{"formula": "B3AlNSb3", "sg": "R3m", "xc": "DFT (r2SCAN)", "density of states within about 0.2 eV of the Fermi energy [states/eV per atom]": 0.238}
{"formula": "Au2In", "sg": "Fd-3m", "xc": "MS-PBEl", "remark": "doubtful", "density of states within about 0.2 eV of the Fermi energy [states/eV per atom]": 0.432}
{"formula": "TiNbSi2As2", "sg": "P4mm", "xc": "WC", "density of states within about 0.2 eV of the Fermi energy [states/eV per atom]": 0.311}
{"formula": "CaLu2SbN", "sg": "P4/mmm", "xc": "SG4", "density of states within about 0.2 eV of the Fermi energy [states/eV per atom]": 0.741}
{"formula": "Mo2WAl", "sg": "P4/mmm", "case": "lattice fixed to that of Ti2WAl", "xc": "DFT (r2SCAN)", "density of states within about 0.2 eV of the Fermi energy [states/eV per atom]": 1.207, "Fermi velocity averaged over the Fermi surface [10⁵ m/s]": 2.562}
{"formula": "beta-CoGa", "case": "(111) biaxial strain, ε = +2%", "xc": "WC", "density of states within about 0.2 eV of the Fermi energy [states/eV per atom]": 0.741, "Fermi velocity averaged over the Fermi surface [10⁵ m/s]": 2.571}
{"formula": "Ti3NbRu4", "sg": "Pmmm", "xc": "DFT (r2SCAN)", "density of states within about 0.2 eV of the Fermi energy [states/eV per atom]": 0.390}
{"formula": "InCu", "sg": "P63/mmc", "xc": "hybrid DFT (HSE06)", "density of states within about 0.2 eV of the Fermi energy [states/eV per atom]": 0.367, "Fermi velocity averaged over the Fermi surface [10⁵ m/s]": 12.48}
{"formula": "Sc2Zr2Cu", "sg": "I4/mmm", "xc": "DFT (r2SCAN)", "density of states within about 0.2 eV of the Fermi energy [states/eV per atom]": 1.329, "direction-averaged ωp [eV]": 3.580, "intraband plasma frequency ωp (E ∥ ab) [eV]": 3.860, "Drude plasma frequency for light polarized along c [eV]": 2.942, "orientation-averaged ρλ product [10⁻¹⁶ Ω m²]": 10.98, "ρλ figure of merit for basal-plane transport [10⁻¹⁶ Ω m²]": 9.862}
{"formula": "CaAuZn2Si", "sg": "I4mm", "case": "-2.4% [100] uniaxial strain", "xc": "DFT (r2SCAN)", "density of states within about 0.2 eV of the Fermi energy [states/eV per atom]": 0.302, "energy difference ΔE with respect to the unstrained lattice [meV/atom]": 4.291, "axial stress under uniaxial loading (tensile positive) [GPa]": -2.761}
{"formula": "VWCN", "sg": "P3m1", "case": "+1.6% uniaxial strain along [11-20]", "xc": "DFT (PBEsol)", "density of states within about 0.2 eV of the Fermi energy [states/eV per atom]": 0.228, "Fermi velocity averaged over the Fermi surface [10⁵ m/s]": 2.724, "energy difference ΔE with respect to the unstrained lattice [meV/atom]": 4.296, "axial stress under uniaxial loading (tensile positive) [GPa]": 9.131}
{"formula": "NiCo2Al3", "sg": "P4/mmm", "xc": "DFT-LDA", "density of states within about 0.2 eV of the Fermi energy [states/eV per atom]": 0.592}
{"formula": "Ta2CoAl3", "sg": "R-3m", "case": "2.5 GPa", "xc": "DFT-LDA", "density of states within about 0.2 eV of the Fermi energy [states/eV per atom]": 0.760}
{"formula": "Ni2AuGa", "sg": "P4/mmm", "case": "-2.4% biaxial strain in the (001) plane", "xc": "DFT (PBEsol)", "density of states within about 0.2 eV of the Fermi energy [states/eV per atom]": 0.432, "Fermi velocity averaged over the Fermi surface [10⁵ m/s]": 2.026, "energy difference ΔE with respect to the unstrained lattice [meV/atom]": 9.686, "direction-averaged in-plane stress σip (positive for tension) [GPa]": -5.429}
{"formula": "PtCu2", "sg": "P-3m1", "xc": "DFT (PBEsol)", "density of states within about 0.2 eV of the Fermi energy [states/eV per atom]": 0.347, "Fermi velocity averaged over the Fermi surface [10⁵ m/s]": 8.453}
{"formula": "AgCuSb", "sg": "F-43m", "case": "(001) biaxial strain, ε = -1.5%", "xc": "DFT (r2SCAN)", "density of states within about 0.2 eV of the Fermi energy [states/eV per atom]": 0.331, "Fermi velocity averaged over the Fermi surface [10⁵ m/s]": 10.04, "energy difference ΔE with respect to the unstrained lattice [meV/atom]": 1.994, "direction-averaged in-plane stress σip (positive for tension) [GPa]": -1.335}
{"formula": "HfW5Ga2", "sg": "P-4m2", "xc": "HSE12s", "remark": "doubtful", "density of states within about 0.2 eV of the Fermi energy [states/eV per atom]": 0.277}
{"formula": "LaYPtZn", "sg": "Amm2", "xc": "r2SCAN+SOC", "density of states within about 0.2 eV of the Fermi energy [states/eV per atom]": 0.869, "Fermi velocity averaged over the Fermi surface [10⁵ m/s]": 3.039}
{"formula": "SrZn2P4", "sg": "I4/mmm", "xc": "DFT-LDA", "density of states within about 0.2 eV of the Fermi energy [states/eV per atom]": 0.288}
{"formula": "YRuCu", "sg": "Imma", "case": "-2% biaxial strain in the (001) plane", "xc": "DFT (PBEsol)", "density of states within about 0.2 eV of the Fermi energy [states/eV per atom]": 0.567, "energy difference ΔE with respect to the unstrained lattice [meV/atom]": 8.765, "direction-averaged in-plane stress σip (positive for tension) [GPa]": -4.450}
{"formula": "Pt6AgSb", "sg": "Fm-3m", "case": "lattice fixed to that of Pt6CuSb", "xc": "DFT (PBEsol)", "density of states within about 0.2 eV of the Fermi energy [states/eV per atom]": 0.710}
{"formula": "Zr2AuC", "sg": "P63/mmc", "xc": "DFT-LDA", "density of states within about 0.2 eV of the Fermi energy [states/eV per atom]": 0.813}
{"formula": "ZrRu3B", "sg": "Pm-3m", "xc": "MS1", "density of states within about 0.2 eV of the Fermi energy [states/eV per atom]": 0.382}
{"formula": "ScNbSn", "sg": "P4/nmm", "case": "on the lattice of ScNbGe", "xc": "DFT (r2SCAN)", "density of states within about 0.2 eV of the Fermi energy [states/eV per atom]": 0.883, "direction-averaged ωp [eV]": 3.965, "intraband plasma frequency ωp (E ∥ ab) [eV]": 4.253, "Drude plasma frequency for light polarized along c [eV]": 3.316, "orientation-averaged ρλ product [10⁻¹⁶ Ω m²]": 11.20, "ρλ figure of merit for basal-plane transport [10⁻¹⁶ Ω m²]": 10.38}
{"formula": "Ti3STe5", "sg": "P3m1", "case": "lattice fixed to that of Zr3STe5", "xc": "r2SCAN+rVV10", "density of states within about 0.2 eV of the Fermi energy [states/eV per atom]": 0.466}
{"formula": "SrAgI5Br", "sg": "P1", "xc": "DFT-LDA", "remark": "doubtful: the average over energy may be far from the value at the Fermi level itself, and can even change the other way", "density of states within about 0.2 eV of the Fermi energy [states/eV per atom]": 0.549}
{"formula": "Ru4CuAl5", "sg": "P-6m2", "xc": "DFT (r2SCAN)", "density of states within about 0.2 eV of the Fermi energy [states/eV per atom]": 0.427}
{"formula": "Ta4Mo3", "sg": "P6/mmm", "case": "lattice fixed to that of Ta4Cr3", "xc": "rVV10", "density of states within about 0.2 eV of the Fermi energy [states/eV per atom]": 0.918}
{"formula": "Nb2Cu", "sg": "P4/nmm", "xc": "MS-PBEl", "density of states within about 0.2 eV of the Fermi energy [states/eV per atom]": 0.755}
{"formula": "Mg5Co", "sg": "P4/mmm", "xc": "SCAN", "density of states within about 0.2 eV of the Fermi energy [states/eV per atom]": 0.411}
{"formula": "Si4GeSn3", "sg": "P2", "case": "-1.2% uniaxial strain along [001]", "xc": "SOGGA", "density of states within about 0.2 eV of the Fermi energy [states/eV per atom]": 0.050, "energy difference ΔE with respect to the unstrained lattice [meV/atom]": 0.833, "axial stress under uniaxial loading (tensile positive) [GPa]": -0.844}
{"formula": "W2Al", "sg": "I4/mcm", "case": "on the lattice of Nb2Al", "xc": "rev-vdW-DF2", "density of states within about 0.2 eV of the Fermi energy [states/eV per atom]": 0.703}